r2SCAN+U gives Rb2Y2NpO6 [C2/m] a Np–O nearest-neighbor distance of 2.24 angstrom, an Y–O nearest-neighbor distance of 2.27 angstrom and a Rb–O nearest-neighbor distance of 2.97 angstrom. DFT-r2SCAN predicts that ReLi4O5 [P-1, No. 2] has a Re–O nearest-neighbor distance of 1.85 angstrom and a Li–O nearest-neighbor distance of 2.00 angstrom. DFT-r2SCAN predicts that RuFe2Sc6 [Immm, No. 71] has a nearest-neighbour Fe–Fe distance of 2.13 angstrom, a Sc–Ru nearest-neighbor distance of 2.60 angstrom and a Sc–Fe nearest-neighbor distance of 2.61 angstrom. DFT-r2SCAN gives RhLuLa2O6 [P2_1/c, No. 14] a Rh–O nearest-neighbor distance of 2.06 angstrom, a Lu–O nearest-neighbor distance of 2.17 angstrom and a La–O nearest-neighbor distance of 2.40 angstrom. DFT-r2SCAN predicts that Cu3O2F2 [P2_1/c, No. 14] has a Cu–O nearest-neighbor distance of 1.89 angstrom and a Cu–F nearest-neighbor distance of 1.96 angstrom. r2SCAN+rVV10 gives Ba2InN [Cmcm] a Ba–N nearest-neighbor distance of 2.65 angstrom and a nearest-neighbour In–In distance of 3.23 angstrom. r2SCAN+rVV10 gives YTc2O8 [P-3m1] a Tc–O nearest-neighbor distance of 1.70 angstrom and an Y–O nearest-neighbor distance of 2.24 angstrom. DFT-r2SCAN gives Pt2ScCa2 [C2/c, No. 15] a Sc–Pt nearest-neighbor distance of 2.61 angstrom and a Ca–Pt nearest-neighbor distance of 3.02 angstrom. r2SCAN+rVV10 predicts that NbSeF9 [R3, No. 146] has a Se–F nearest-neighbor distance of 1.70 angstrom and a Nb–F nearest-neighbor distance of 1.85 angstrom. r2SCAN+rVV10 gives Cs3Tm3PuS8 [R-3m] a Pu–S nearest-neighbor distance of 2.70 angstrom, a Tm–S nearest-neighbor distance of 2.71 angstrom and a Cs–S nearest-neighbor distance of 3.47 angstrom. r2SCAN+rVV10 predicts that Pu2PaTl3Se6 [C2/m, No. 12] has a Pa–Se nearest-neighbor distance of 2.87 angstrom, a Pu–Se nearest-neighbor distance of 2.96 angstrom and a Tl–Se nearest-neighbor distance of 3.29 angstrom. r2SCAN+U gives MoNpBa2O6 [I4/m, No. 87] a Mo–O nearest-neighbor distance of 2.12 angstrom, a Np–O nearest-neighbor distance of 2.12 angstrom and a Ba–O nearest-neighbor distance of 2.85 angstrom. DFT-r2SCAN gives Ru4Hf3Y [R-3m, No. 166] a Hf–Ru nearest-neighbor distance of 2.74 angstrom and an Y–Ru nearest-neighbor distance of 2.86 angstrom. DFT-r2SCAN gives CrMo2V2 [Cmcm, No. 63] a V–Mo nearest-neighbor distance of 2.58 angstrom and a Mo–Cr nearest-neighbor distance of 2.59 angstrom. DFT-r2SCAN gives PuTh3O8 [R-3m, No. 166] a Pu–O nearest-neighbor distance of 2.35 angstrom and a Th–O nearest-neighbor distance of 2.40 angstrom. r2SCAN+rVV10 gives Pb3Rb5Br12 [P-62m, No. 189] a Pb–Br nearest-neighbor distance of 2.95 angstrom and a Rb–Br nearest-neighbor distance of 3.36 angstrom. DFT-r2SCAN predicts that AmSr2K3O6 [C2/m, No. 12] has an Am–O nearest-neighbor distance of 2.17 angstrom, a Sr–O nearest-neighbor distance of 2.53 angstrom and a K–O nearest-neighbor distance of 2.72 angstrom. r2SCAN+rVV10 gives gibbsite (ATH) an O–H nearest-neighbor distance of 0.96 angstrom and an Al–O nearest-neighbor distance of 1.85 angstrom. DFT-r2SCAN predicts that YGaO3 [C2/c] has a Ga–O nearest-neighbor distance of 1.81 angstrom and an Y–O nearest-neighbor distance of 2.17 angstrom. DFT-r2SCAN gives GaAgMgSc [F-43m, No. 216] a Mg–Ag nearest-neighbor distance of 2.88 angstrom, a Sc–Ag nearest-neighbor distance of 2.88 angstrom and a Sc–Ga nearest-neighbor distance of 2.88 angstrom. r2SCAN+U gives Ti2Mn2KO7 [Imm2, No. 44] a Ti–O nearest-neighbor distance of 1.76 angstrom, a Mn–O nearest-neighbor distance of 1.98 angstrom and a K–O nearest-neighbor distance of 2.80 angstrom. DFT-r2SCAN predicts that Tb2GeTaN5 [Cmc2_1, No. 36] has a Ge–N nearest-neighbor distance of 1.85 angstrom, a Ta–N nearest-neighbor distance of 1.98 angstrom and a Tb–N nearest-neighbor distance of 2.38 angstrom. DFT-r2SCAN predicts that RbLa2C6O6N6Cl [P63/m] has a C–O nearest-neighbor distance of 1.29 angstrom, a C–N nearest-neighbor distance of 1.34 angstrom, a La–O nearest-neighbor distance of 2.62 angstrom, a La–Cl nearest-neighbor distance of 2.91 angstrom and a Rb–O nearest-neighbor distance of 2.98 angstrom. r2SCAN+rVV10 predicts that BaB2S4 [R-3, No. 148] has a B–S nearest-neighbor distance of 1.79 angstrom and a Ba–S nearest-neighbor distance of 3.14 angstrom. DFT-r2SCAN gives Zr2SeS2 [C2/c, No. 15] a Zr–S nearest-neighbor distance of 2.55 angstrom and a Zr–Se nearest-neighbor distance of 2.71 angstrom. DFT-r2SCAN predicts that Fr2PdC2 [P-3m1] has a nearest-neighbour C–C distance of 1.26 angstrom, a Pd–C nearest-neighbor distance of 2.01 angstrom and a Fr–C nearest-neighbor distance of 3.40 angstrom. DFT-r2SCAN gives Au2Co2Zr5 [Cmce, No. 64] a nearest-neighbour Co–Co distance of 2.56 angstrom, a Zr–Co nearest-neighbor distance of 2.62 angstrom and a Zr–Au nearest-neighbor distance of 2.83 angstrom. DFT-r2SCAN gives Nb2SrBa3O9 [P6_3/mmc, No. 194] a Nb–O nearest-neighbor distance of 1.88 angstrom, a Sr–O nearest-neighbor distance of 2.43 angstrom and a Ba–O nearest-neighbor distance of 2.75 angstrom. r2SCAN+rVV10 gives Pb2AuBr6 [P21/c] an Au–Br nearest-neighbor distance of 2.56 angstrom and a Pb–Br nearest-neighbor distance of 2.91 angstrom. DFT-r2SCAN gives Zn4Rh5Mn [P4/mmm, No. 123] a Rh–Zn nearest-neighbor distance of 2.58 angstrom and a Mn–Rh nearest-neighbor distance of 2.60 angstrom. DFT-r2SCAN predicts that Mn3Mo13 [Amm2, No. 38] has a nearest-neighbour Mn–Mn distance of 2.68 angstrom and a nearest-neighbour Mo–Mo distance of 2.68 angstrom. r2SCAN+rVV10 predicts that MoCs2O2S2 [P2_1/c, No. 14] has a Mo–O nearest-neighbor distance of 1.74 angstrom, a Mo–S nearest-neighbor distance of 2.22 angstrom and a Cs–O nearest-neighbor distance of 3.03 angstrom.